Computed values

Calculations on the etch step (*O)3Si(OH) + HF(g) + NH3(g) → (*O)3SiF + H2O(g) + NH3(g) (HF replacing OH, with NH3 as the proton's relay) on a-SiO2, surface OH number density = 4.1 per nm² (site with one Si atom initially bonded to four O atoms (1.60, 1.63, 1.64, 1.64 Å), 1.45 nm² surface cell) with transition-state theory on RPBE//r²SCAN+rVV10 (remark: r2SCAN+rVV10 missed its lab check on barriers; a higher saddle may lie on the way; one patch of a glass that a learned potential made; one site of one small amorphous model; the products lie above the transition state; the surface is metastable, as it has a lower form) yield a log10 of the surface reaction rate constant in s⁻¹ at 25 °C, from the adsorbed state of -3.8, a log10 of the surface reaction rate constant in s⁻¹ at 250 °C, from the adsorbed state of 3.2 and a log10 of the surface reaction rate constant in s⁻¹ at 600 °C, from the adsorbed state of 7.0.
Calculations on an O atom (bonded to 3 In and 1 Ga; 3.19 Å from the defect) at an O vacancy (charge 0; the missing O was bonded to 1 In, 1 Ga and 1 Zn; nearest metals Zn at 1.6 Å, Ga at 1.8 Å, In at 2.5 Å, Zn at 2.6 Å and In at 3.1 Å) in low-density amorphous structure of InGaZnO4 at 5.24 grams per cubic centimetre with r2SCAN meta-GGA (remark: not checked against measurements; a learned potential made the glass; with the core hole its sign may differ) yield an O 1s binding energy shift without final-state effects, relative to the O average in the defect-free film of 0.51 eV and an initial-state O 1s core-level binding energy shift relative to the same atom in the defect-free structure of 0.16 eV.
With RPBE//r²SCAN+rVV10, we obtain for the etch step *RuF + *F → RuF2(g) (the Ru is an adatom, and takes F from the terrace) on Ru(0001) whose terrace holds 1.0 F atoms per nm² (in-plane supercell area: 1.01 nm2) (remark: not checked against measurements) a ΔE_r for forming the adsorbed products, before they desorb of 0.34 eV.